{"compound": "orthorhombic ordered Sn0.25Ge0.25Si0.5O2", "space_group": "Cmm2, No. 35", "method": "PET-OMAD-S (machine-learned potential)", "incompressibility [GPa]": 240}
{"compound": "monoclinic ordered Cd0.5Hg0.5S0.25Se0.5Te0.25", "space_group": "C2, No. 5", "method": "GGA-PBEsol", "incompressibility [GPa]": 51}
{"compound": "LiZrIrSn", "space_group": "F-43m", "method": "PET-OMat-S (machine-learned potential)", "incompressibility [GPa]": 137}
{"compound": "hexagonal Ti4InC2Se", "space_group": "P-6m2, No. 187", "method": "SevenNet-l3i5 (machine-learned potential)", "incompressibility [GPa]": 140}
{"compound": "cubic LiNbOsSn", "space_group": "F-43m, No. 216", "method": "SevenNet-l3i5+D3(BJ) (machine-learned potential)", "incompressibility [GPa]": 286}
{"compound": "tetragonal ordered Cd0.25Hg0.25Zn0.5Te", "space_group": "I-4, No. 82", "method": "PET-OMAD-S (machine-learned potential)", "incompressibility [GPa]": 44}
{"compound": "monoclinic CaY3Pt4Cd2", "space_group": "C2, No. 5", "method": "PET-OMAD-S (machine-learned potential)", "incompressibility [GPa]": 101}
{"compound": "tetragonal ordered Ag2MgIn0.5Ga0.5", "space_group": "P4/mmm, No. 123", "method": "GGA-PBEsol", "incompressibility [GPa]": 85}
{"compound": "tetragonal Sr2ScLaIr", "space_group": "P4/mmm, No. 123", "method": "HSE", "incompressibility [GPa]": 37}
{"compound": "orthorhombic CoAl5", "space_group": "Pmmm, No. 47", "method": "EAM (force field)", "incompressibility [GPa]": 86}
{"compound": "CoPdNi2N", "space_group": "P4/mmm", "method": "MACE-MPA-0 (machine-learned potential)", "remark": "not the ground state", "incompressibility [GPa]": 197}
{"compound": "orthorhombic Ta5MoN6", "space_group": "Imm2, No. 44", "method": "PET-MAD-S 1.6 (machine-learned potential)", "incompressibility [GPa]": 289}
{"compound": "orthorhombic TaMo2", "space_group": "Cmcm, No. 63", "method": "GGA-PBEsol", "incompressibility [GPa]": 257}
{"compound": "orthorhombic WZr3C4", "space_group": "Amm2, No. 38", "method": "GGA-PBEsol", "incompressibility [GPa]": 180}
{"compound": "trigonal In4Al2As3Sb3", "space_group": "P3m1, No. 156", "method": "GGA-PBEsol", "incompressibility [GPa]": 51}
{"compound": "tetragonal ordered Ga0.2Al0.8P0.4As0.6", "space_group": "I-4m2, No. 119", "method": "GGA-PBEsol", "incompressibility [GPa]": 77}
{"compound": "orthorhombic InAsO4", "space_group": "Cmcm, No. 63", "method": "WC", "incompressibility [GPa]": 66}
{"compound": "cubic CaMgAl2", "space_group": "Fm-3m, No. 225", "method": "GGA-PBEsol", "incompressibility [GPa]": 44}
{"compound": "RbBiSeTe", "space_group": "R3m", "method": "MACE-MPA-0 (machine-learned potential)", "incompressibility [GPa]": 22}
{"compound": "hexagonal TaNiP", "space_group": "P6_3/mmc, No. 194", "method": "PET-OMat-S (machine-learned potential)", "incompressibility [GPa]": 232}
{"compound": "Ti3MoSi2", "space_group": "P4/mmm", "method": "GGA-PBEsol", "incompressibility [GPa]": 158}
{"compound": "monoclinic ordered MgBiS2I0.5Br0.5", "space_group": "Cm, No. 8", "method": "PET-MAD-S 1.6 (machine-learned potential)", "incompressibility [GPa]": 36}
{"compound": "orthorhombic Sc2Co2MnCuGe4", "space_group": "C222, No. 21", "method": "GGA-PBEsol", "incompressibility [GPa]": 138}
{"compound": "orthorhombic BaIn2Se2Te2", "space_group": "Cccm, No. 66", "method": "GGA-PBEsol", "incompressibility [GPa]": 23}